According to r2SCAN-D4/SMD//B3LYP-D4, F⁻-induced Si–N bond scission in SiF₃-N(SiH₃)₂ (a cluster representing silicon nitride) in water (4 further explicit waters, etchant at 1 mol/L, associative path) (remark: this method missed its lab check; no saddle was found, so a constrained structure stands in for it; in ωB97M-V/SMD it lies below a neighboring minimum, so is no barrier from that side) has a ΔG of TS1 for Si-F bond formation at 25 °C with respect to the separate reactants of 26.5 kJ/mol.
According to LC-ωPBE-D3(BJ)/SMD//B3LYP-D4, the aqueous cleavage of the Si-P bond of SiF3-PH2 (a cluster model of phosphorus-doped silicon) by F⁻ (3 further explicit waters, etchant at 1 mol/L, associative path) (remark: this method missed its lab check; no saddle was found, so a constrained structure stands in for it; in ωB97M-V/SMD it lies below a neighboring minimum, so is no barrier from that side) has a ΔG of TS1 for Si-F bond formation at 25 °C with respect to the separate reactants of 36.3 kJ/mol.
According to PBE0-D3(BJ)/SMD//B3LYP-D4, the oxidation of the Si-Sn bond in the SiGeSn cluster model SiH₃-SnH₃ by aqueous peracetic acid (3 further explicit waters, etchant at 1 mol/L, multistep oxidation) (remark: this method missed its lab check; no saddle was found, so a constrained structure stands in for it) has a ΔG of TS1 for Si-O bond formation at 25 °C with respect to the separate reactants of 89.7 kJ/mol.
According to PBE0-D3(BJ)/SMD//B3LYP-D4, SiF₃-H with its Si-H bond oxidized by H₂O₂ and F⁻ in aqueous solution (3 further explicit waters, etchant at 1 mol/L, its parts already together, multistep oxidation) (remark: this method missed its lab check; no saddle was found, so a constrained structure stands in for it) has a ΔG of TS1 for Si-O bond formation at 25 °C with respect to the separate reactants of 24.1 kJ/mol.
At the r2SCAN-D4/SMD//B3LYP-D4 level, the aqueous cleavage of the Hf-O bond of Hf(OH)3-OAl(OH)2(H2O) (a cluster model of doped or mixed HfO2) by H2O2 (keeping its O-O bond) (3 further explicit waters, etchant at 1 mol/L, a path on which the metal first binds the new group) (remark: this method missed its lab check; includes the metal's uptake of water; the metal may hold too few waters; forms with a further bridge, which can be much lower, were left out) shows a ΔG of TS1 for Hf-O bond formation at 25 °C with respect to the separate reactants of -55.0 kJ/mol and a free energy of the third transition state (3 hydrogen transfers) relative to the isolated reactants at 25 °C of -79.9 kJ/mol.
At the LC-ωPBE-D3(BJ)/SMD//B3LYP-D4 level, the aqueous cleavage of the Si-O bond of Si((CH2)3NH2)(OH)2-OSiH3 (a cluster model of a low-k film or a silane's monolayer) by acid hydrolysis with H3O⁺ (3 further explicit waters, etchant at 1 mol/L, associative path) (remark: this method missed its lab check; a structure keeps a stray imaginary mode) shows a ΔG of TS1 for Si-O bond formation at 25 °C with respect to the separate reactants of 23.7 kJ/mol.
According to r2SCAN-D4/SMD//B3LYP-D4, the splitting of the silicon model compound SiH₂(SiH₃)-SiH₃ at the Si-Si bond by the OH⁻ anion in water (1 further explicit water, etchant at 1 mol/L, associative path) (remark: this method missed its lab check; the vibrations don't confirm a saddle; with so few waters the separated reactants lie too high, so the etchant seems too reactive) has a ΔG of TS1 for Si-O bond formation at 25 °C with respect to the separate reactants of 32.4 kJ/mol.
According to ωB97M-V/SMD//B3LYP-D4, Si–N bond cleavage by H₃PO₄ together with H₃O⁺ in the silicon nitride cluster model Si(NH₂)₂(OH)-N(SiH₃)₂ in aqueous solution (3 further explicit waters, etchant at 1 mol/L, its parts already together, associative path) (remark: this method missed its lab check; in ωB97M-V/SMD it lies below a neighboring minimum, so is no barrier from that side) has a ΔG of TS1 for Si-O bond formation at 25 °C with respect to the separate reactants of -13.3 kJ/mol.
According to LC-ωPBE-D3(BJ)/SMD//B3LYP-D4, aqueous silicon–hydrogen bond oxidation in the SiH(GeH₃)(OH)–H cluster model of SiGe with H₂O₂ as the oxidant (3 further explicit waters, etchant at 1 mol/L, multistep oxidation) (remark: this method missed its lab check; in ωB97M-V/SMD it lies below a neighboring minimum, so is no barrier from that side) has a free energy of activation from the separated reactants to the first transition state at 25 °C (Si–O bond formation with 2 hydrogen transfers) of 76.1 kJ/mol.
According to ωB97M-V/SMD//B3LYP-D4, the aqueous cleavage of the Zr-O bond of Zr(OH)2F-OZr(OH)3 (a cluster model of ZrO2) by HF (3 further explicit waters, etchant at 1 mol/L, a path on which the metal first binds the new group) (remark: this method missed its lab check; includes the metal's uptake of water; the metal may hold too few waters; forms with a further bridge, which can be much lower, were left out) has a ΔG of TS1 for Zr-F bond formation at 25 °C with respect to the separate reactants of -58.3 kJ/mol, a ΔG of the first intermediate (bond unbroken, new non-aqua ligand on the metal) vs. separated reactants at 25 °C of -130.2 kJ/mol, a free energy of the second transition state (2 hydrogen transfers) with respect to the isolated reactants at 25 °C of -70.6 kJ/mol, a relative free energy of the bond-intact second intermediate bearing a new non-aqua ligand on the metal (25 °C, sum of isolated reactants set to zero) of -135.1 kJ/mol and a Gibbs free energy change from the isolated reactants to transition state 3 (zirconium–oxygen bond scission) at 25 °C of -84.7 kJ/mol.
According to PBE0-D3(BJ)/SMD//B3LYP-D4, the wet-etch step in which aqueous F⁻ together with NH₄⁺ breaks the Ge-Si bond of GeH₂(OH)-SiH₃ (cluster model for SiGe) (3 further explicit waters, etchant at 1 mol/L, its parts already together, associative path) (remark: this method missed its lab check; no saddle was found, so a constrained structure stands in for it) has a ΔG of TS1 for Ge-F bond formation at 25 °C with respect to the separate reactants of 43.7 kJ/mol and a Gibbs free energy of TS2 (Ge–Si bond cleavage) relative to the separated reactants at 25 °C of 135.0 kJ/mol.
At the ωB97M-V/SMD//B3LYP-D4 level, Si–Si bond oxidation by H₂O₂ in the presence of HF in water (SiHF₂-SiH₃ cluster model of Si) (3 further explicit waters, etchant at 1 mol/L, its parts already together, multistep oxidation) (remark: this method missed its lab check; in ωB97M-V/SMD it lies below a neighboring minimum, so is no barrier from that side) shows a first transition-state free energy with respect to infinitely separated reactants (silicon–oxygen bond formation and hydrogen transfer, 25 °C) of 35.7 kJ/mol.
At the LC-ωPBE-D3(BJ)/SMD//B3LYP-D4 level, Si–O bond cleavage in SiF₃-OSi(OH)₃ (a cluster model of SiO₂) by F⁻ in aqueous solution (2 further explicit waters, etchant at 1 mol/L, associative path) (remark: this method missed its lab check; no saddle was found, so a constrained structure stands in for it) shows a ΔG of TS1 for Si-F bond formation at 25 °C with respect to the separate reactants of 8.8 kJ/mol.
According to ωB97M-V/C-PCM//B3LYP-D4, the breaking of the Si-O bond in a cluster model of SiGe, SiH₂(GeH₃)-OH, on reaction with HF in the aqueous phase (3 further explicit waters, etchant at 1 mol/L, associative path) (remark: this method missed its lab check; in ωB97M-V/SMD it lies below a neighboring minimum, so is no barrier from that side) has a free energy of activation from the separated reactants to the first transition state at 25 °C (Si–F bond formation with 2 hydrogen transfers) of 61.3 kJ/mol and a free energy of the second transition state (2 hydrogen transfers) with respect to the isolated reactants at 25 °C of 58.4 kJ/mol.
At the r2SCAN-D4/SMD//B3LYP-D4 level, the oxidative attack of Cl₂ on the In–As bond of the In(OH)₂(H₂O)–AsH₂ cluster model of InAs in water (3 further explicit waters, etchant at 1 mol/L, multistep oxidation) (remark: this method missed its lab check; no saddle was found, so a constrained structure stands in for it; in ωB97M-V/SMD it lies below a neighboring minimum, so is no barrier from that side; includes the metal's uptake of water; the metal may hold too few waters) shows a Gibbs energy of the first transition state relative to the separated reactants (In-Cl forms, As-Cl forms and Cl-Cl breaks, 25 °C) of 0.5 kJ/mol.
According to LC-ωPBE-D3(BJ)/SMD//B3LYP-D4, the reaction of the HfO₂ model cluster Hf(OH)₃-OHf(OH)₃ with HF₂⁻ and NH₄⁺ in water that breaks the Hf–O bond (3 further explicit waters, etchant at 1 mol/L, its parts already together, a path on which the metal first binds the new group) (remark: this method missed its lab check; no saddle was found, so a constrained structure stands in for it; includes the metal's uptake of water; the metal may hold too few waters; forms with a further bridge, which can be much lower, were left out) has a ΔG of TS1 for Hf-F bond formation at 25 °C with respect to the separate reactants of -77.0 kJ/mol.